Calculations on CoSbTe in Pmn21 with r2SCAN+rVV10 yield a density of 8.26 g/cm³, an energy above competing phases of -41 meV/atom, a cohesive energy of 3.63 eV/atom and a states at Fermi level of 0.23 per eV per atom. In experiments on CoSbTe (marcasite type, Pnnm), the density is 8.11 g/cm³ (298 K, X-ray density). Calculations on RbBaSi4 in C222_1 with r2SCAN meta-GGA yield a density of 3.61 g/cm³, an energy above competing phases of 140 meV/atom, a cohesive energy of 3.71 eV/atom and a states at Fermi level of 0.55 per eV per atom. Calculations on KLiSe in P4/nmm with r2SCAN meta-GGA yield a density of 2.84 g/cm³, an energy above competing phases of -48 meV/atom and a cohesive energy of 3.06 eV/atom. Calculations on FeScO2(OH)2 in Cc with r2SCAN+U yield a density of 3.89 g/cm³. With r2SCAN meta-GGA, we obtain for RbZr2N3 in P-3m1 a density of 5.78 g/cm³. Calculations on Na2NiIO6 in P1 with r2SCAN+U yield a density of 4.54 g/cm³ and an energy above competing phases of -35 meV/atom. Calculations on Ba4Au3Tl in Im-3m with GGA-PBE yield a density of 8.16 g/cm³, an energy above competing phases of 52 meV/atom, a cohesive energy of 2.95 eV/atom and a states at Fermi level of 0.69 per eV per atom. Calculations on CaCo3O5 in Cmcm with r2SCAN meta-GGA yield a density of 5.71 g/cm³, an energy above competing phases of 108 meV/atom and a cohesive energy of 5.05 eV/atom.